crystal, symmetry, case, lab value, theory, remark, calculated energy band gap [eV]
WGa8, I4/mmm, -, -, HSE06 hybrid DFT, -, 0.00
K3CeAs2S8, P2_1/c, on the lattice of K3CeP2S8, -, HSE06 hybrid DFT, -, 2.54
MnFe2PdNi2, P4mm, -, -, HSE06 hybrid DFT, doubtful: it relaxed to a cell whose proportions differ from the given one's by over 8%, 0.00
VGaF3, Pm-3m, -, -, HSE06 hybrid DFT, -, 1.85
Cs4Rb4ZnHgBi4, C2/m, at 1.5 GPa, -, DD-RSH-CAM, -, 1.53
cubic RbCdCl3, -, -, -, MS1, -, 2.32
CH5NO2, Pc, at 4 GPa, -, BEEF-vdW, -, 4.42
Sc6UO12, R-3, -, -, PBEsol+U, -, 3.16
Mn2Mo3Pt2Ni3, P4/mmm, -2% biaxial strain in the (110) plane, -, r2SCAN meta-GGA, doubtful, 0.00
AuHg2GaTe4, I-42m, -, -, r2SCAN meta-GGA, -, 0.00
Ti6GeSb, Pm-3, -, -, r2SCAN meta-GGA, -, 0.00
InGaCl6, C2, -, -, GW (G0W0 from HSE06), -, 6.60
Hg3Zn3Se4Te2, P3m1, -4.5% uniaxial strain along [0001], -, HSE06 hybrid DFT, -, 0.60
Mo6AgSe8, R-3, -, "band gap = 0 eV (Chevrel phase, a metal, no gap)", HSE03+SOC, -, 0.00
Ba2Al2O5, P4/mmm, -, -, HSE06 hybrid DFT, -, 2.69
PtZnC4N4, P4_2/mcm, at 3 GPa, -, DFT (PBEsol), -, 3.75
ZnAl2GeO6, P-3m1, -, -, HSE06+D3(BJ), -, 0.64
C10H5ClO3, P-1, -, -, r2SCAN+rVV10, -, 2.57
Pb2ZrSnO6, Pmm2, "+2% biaxial strain in the (001) plane, other dimensions held", -, evGW@r2SCAN, -, 3.68
MgHCl, P6_3/mmc, +0.75% biaxial strain in the (11-20) plane, -, vdW-DF-cx, -, 3.16
Ba6SSe3Te2, C2/m, -1.6% biaxial strain in the (100) plane, -, HSE06 hybrid DFT, -, 2.41
C20H16, P-1, at 1.5 GPa, -, SCC-DFTB+LJ (tight binding), -, 3.69
Mn3Sn2Se2, R-3m, spins alternating (0001) planes, -, DFT (PBEsol), -, 0.00
alpha-ruthenocene (C10H10Ru), -, -, -, HSE06+D3, -, 5.18